compound & system & method & remark & thermochemical onset at 0 K [eV] \\
\hline
the gas-phase ion-pair formation e⁻ + SiH2(OtBu) → SiH2⁻ + OtBu⁺ (rearranged) + e⁻ & - & ωB97M-V//ωB97X-D3(BJ) & not checked against measurements & 8.48 \\
ion-pair production in the gas phase (e + Ta(OH)₂ → Ta(OH)⁺ + OH⁻ + e) & - & ωB97M-V//ωB97X-D3(BJ) & not checked against measurements; a ground state's spin is unsure & 11.11 \\
gas-phase ion-pair formation e⁻ + NiCl2(cod) → NiCl(cod)⁺ + Cl⁻ + e⁻ & cod: 1,5-cyclooctadiene & ωB97M-V//ωB97X-D3(BJ) & not checked against measurements; a ground state's spin is unsure & 6.53 \\
dissociative attachment of a free electron to MoOF₄ (gas phase, products MoOF₃⁻ and F) & - & CCSD(T)//ωB97X-D3(BJ) & not checked against measurements; some of this molecule's thresholds have a large triples correction & 2.08 \\
the gas-phase dissociative ionization e⁻ + TeH(SiH3) → TeH⁺ + SiH3 + 2 e⁻ & - & ωB97M-V//ωB97X-D3(BJ) & not checked against measurements & 11.70 \\
gas-phase dissociative electron attachment e⁻ + Si(nPr)(OMe) → Si(OMe) + nPr⁻ & - & CCSD(T)//ωB97X-D3(BJ) & not checked against measurements & 3.01 \\
gas-phase ion-pair formation e⁻ + MoCl2(PMe3)2 → MoCl(PMe3)2⁺ + Cl⁻ + e⁻ & - & PBE0-D3(BJ)//ωB97X-D3(BJ) & not checked against measurements; a ground state's spin is unsure & 6.15 \\
the gas-phase ion-pair formation e⁻ + AlMe(NCO) → AlMe⁺ + NCO⁻ + e⁻ & - & ωB97M-V//ωB97X-D3(BJ) & not checked against measurements & 7.87 \\
gas-phase ion-pair formation e⁻ + Ta(NtBu)(NEtMe) → Ta(NEtMe)⁻ + NtBu⁺ (rearranged) + e⁻ & - & ωB97M-V//ωB97X-D3(BJ) & not checked against measurements & 11.63 \\
gas-phase ion-pair formation e⁻ + ZnH(NMe2) → ZnH⁺ + NMe2⁻ + e⁻ & - & B2GP-PLYP-D3(BJ)//ωB97X-D3(BJ) & not checked against measurements & 10.41 \\
gas-phase dissociative electron attachment e⁻ + HMe-amd → Me-amd⁻ + H & parent molecule: N,N'-dimethylacetamidine & r²SCAN-D4//ωB97X-D3(BJ) & not checked against measurements & 2.24 \\
gas-phase ion-pair formation e⁻ + Me2NNH2 → (CH3)2NNH⁺ + H⁻ + e⁻ & parent molecule: 1,1-dimethylhydrazine & PBE0-D3(BJ)//ωB97X-D3(BJ) & not checked against measurements & 9.25 \\
gas-phase dissociative ionization e⁻ + InMe2Et → InMeEt + CH3⁺ + 2 e⁻ & - & B2GP-PLYP-D3(BJ)//ωB97X-D3(BJ) & not checked against measurements & 12.38 \\
ionizing electron–IrCl(CO)₂ collision producing IrCl(CO) + CO⁺ + 2e in the gas phase & - & CCSD(T)//ωB97X-D3(BJ) & not checked against measurements; includes a large, rough spin-orbit shift & 16.56 \\
SrBr(g) + e⁻ → Sr(g) + Br⁻(g) & - & CCSD(T)//ωB97X-D3(BJ) & not checked against measurements & 0.29 \\
the gas-phase dissociative electron attachment e⁻ + SbCl5 → SbCl4⁻ + Cl & - & ωB97M-V//ωB97X-D3(BJ) & not checked against measurements & -2.08 \\